Calculated properties

With r2SCAN, we obtain for Br at a vacancy trap on the Si sublattice of TiSi₂ in Cmcm, no. 63 (energetically most favorable Si site) (remark: not checked against measurements; the lowest interstitial has a host atom off its site, which may take a high barrier to reach; includes the vacancy's move to another kind of site) a log10 of the vacancies per host atom needed to trap half of the Br (100 °C) of -67.1, a log10 of the vacancies per host atom needed to trap half of the Br (400 °C) of -37.2 and a log10 of the vacancies per host atom needed to trap half of the Br (800 °C) of -23.4.